Calculated properties

Q: What does transition-state theory on r²SCAN+rVV10 give for the reaction SiMe2(nBu)(NMe2) → SiMe2(nBu)* + NMe2* (SiMe2(nBu)(NMe2) = butyl(dimethylamino)dimethylsilane) on bare Mo(110) slab (1.12 nm² cell, gas at 10 Pa) (remark: this method missed its lab check on sticking probabilities; crowded by its periodic images; the product can fall back, so it assumes a further step that takes 1 s; with estimated vibrations)?
A: The log10 of the net rate per site in s⁻¹, ignoring competing reactions (150 °C) is 4.3, the log10 of the net rate per site in s⁻¹, ignoring competing reactions (250 °C) is 4.3, the log10 of the net rate per site in s⁻¹, ignoring competing reactions (350 °C) is 3.0 and the log10 of the net rate per site in s⁻¹, ignoring competing reactions (450 °C) is 0.3.

Q: What does DFT-r2SCAN give for an O atom (bonded to 3 In and 1 Ga; 3.85 Å from the defect) at an O vacancy holding two H (charge +2; as one H on metal and a hydroxyl; the missing O was bonded to 1 In, 1 Ga and 2 Zn; nearest metals Ga at 1.8 Å, In at 2.1 Å, Zn at 2.4 Å, Zn at 2.5 Å and In at 3.5 Å) in amorphous phase of InGaZnO<sub>4</sub> (270 K/ps quench) (remark: such values missed their lab check; a learned potential made the glass)?
A: The quadrupole coupling C_Q of ¹⁷O is -2.45 MHz and the field-gradient asymmetry η is 0.54.